Computed values

With r2SCAN, we obtain for ErNi4Au (F-43m) (remark: doubtful: it includes the strain energy of another functional's geometry) an energy of formation of -0.25 eV/atom.
With PBEsol, we obtain for a freestanding sheet of Sn4SeS7 (remark: doubtful) an ionization energy of 6.52 eV.
With PBE, we obtain for a freestanding sheet of Hf2SSe2Te a density of states within about 0.2 eV of the Fermi level of 0.194 states/eV per atom.
With HSE06@PBE, we obtain for a freestanding sheet of CdZnCl4 (cadmium zinc chloride) (+1.2% biaxial strain in its plane) an ionization energy of 8.91 eV.
With PBE, we obtain for Ba2ZrTiO6 (barium zirconium titanium oxide) (P4mm, #99) (remark: doubtful) a lattice constant c of 8.243 Å.
With PET-OMat-S+D3(BJ) (machine-learned potential), we obtain for AlIn3NSb3 (R3m, #160) (remark: without LO-TO splitting) a top optical phonon of 599 cm-1.
Calculations on a freestanding sheet of MoSnS2Se2 (on the lattice of ZrSnS2Se2) with PBEsol (remark: doubtful) yield a work function of 5.59 eV.
With PBE, we obtain for PbGe7 (lead germanide) (Pmm2, #25) a volume of 26.3 Å³/atom.